Compound, Space group, Case, Method, Remark, Substitution energy [eV]
Y6Te3Se2, C2/m, "S substitutional on Se (SSe), 1 in every 6 substituted", DFT (PBEsol), -, -0.52
LaTaO4, Cmc21, "Pt substituting for Ta, 1 in 4", DFT (r2SCAN), -, 10.13
Hf3TaAl2C2, P3m1, "Zr substituting for Hf (site 2 of 3), 1 in 12", DFT (PBEsol), -, 0.07
tetragonal SrHfO3, I4/mcm, "Lu substitutional on Hf (LuHf), 1 in every 6 substituted", DFT (r2SCAN), -, 3.30
9R-BaRuO3, R-3m, "Sr substitutional on Ba (SrBa) (site 2 of 2), 1 in every 6 substituted", SevenNet-0 (machine-learned potential), -, 0.26
MgLa2Si2, P4/mbm, "Ca substituting for La, 1 in 12", hybrid DFT (HSE06), -, 0.95
Zr4AuIn3, P4/mmm, "Hf substituting for Zr (next to 8 In and 4 Zr), 1 in 16", DFT (PBEsol), -, 0.33
rhombohedral perovskite LaAlO3, -, "Ga substitutional on Al (GaAl), 1 in every 8 substituted", hybrid DFT (HSE06), doubtful: it includes the strain energy of another functional's geometry, 3.37
MgPb4S2Se3, Cm, "In substitutional on Pb (InPb) (site 4 of 4), 1 in every 12 substituted", DFT (r2SCAN), -, 0.66
Ag7In2Ga2Sn, Cmmm, "Cd substitutional on Ag (CdAg) (next to 8 Ag and 4 Sn), 1 in every 14 substituted", DFT (PBEsol), -, 0.11
CrCoGe, P63/mmc, "Si substituting for Ge, 1 in 12", r2SCAN+rVV10, -, -0.57
Co3Se4O10Cl2, C2/m, "Ga substituting for Co (site 1 of 2), 1 in 6", DFT (PBEsol), -, -1.82
Ga7P2As4Sb, R3m, "Si substituting for Ga (site 3 of 7), 1 in 21", DFT (PBEsol), doubtful: it relaxed to a cell whose proportions differ from the given one's by over 8%, 0.97
FeB-type ZrGe, -, "Si substitutional on Ge (SiGe), 1 in every 16 substituted", DFT-LDA, doubtful: it includes the strain energy of another functional's geometry, -0.20
Ti6Ga2P, P-62m, "In substituting for Ga, 1 in 6", hybrid DFT (HSE06), -, 1.17
Hf3S5Te, P3m1, "Bi substituting for Te, 1 in 4", DFT-LDA, doubtful: it includes the strain energy of another functional's geometry, 1.11
LuAlO3, Imma, "Cd substituting for Al, 1 in 8", r2SCAN+D3(BJ)-ATM, -, 8.90
AlB2-type TiB2, P6/mmm, "Li substitutional on Ti (LiTi), 1 in every 8 substituted", DFT (r2SCAN), -, 3.44
D019 Ti3In, -, "Co substitutional on Ti (CoTi), 1 in every 18 substituted", rVV10, doubtful: it includes the strain energy of another functional's geometry, 0.51
MgLaZn2In, I-4m2, "Ge substitutional on In (GeIn), 1 in every 5 substituted", MACE-MPA-0 (machine-learned potential), -, -0.06
HfFe4Al, F-43m, "W substituting for Hf, 1 in 4", MACE-MPA-0 (machine-learned potential), -, 1.50
Mg2Cu3Zn, P6_3/mmc, "Au substitutional on Zn (AuZn), 1 in every 6 substituted", GAM, doubtful: it includes the strain energy of another functional's geometry, 0.19
Rh3Sn4, R-3m, "Cu substitutional on Rh (CuRh) (next to 2 Rh and 6 Sn), 1 in every 12 substituted", DFT (PBEsol), -, 0.50
CdAlAsSe, R3m, "Sn substituting for Al, 1 in 7", hybrid DFT (HSE06), -, 2.07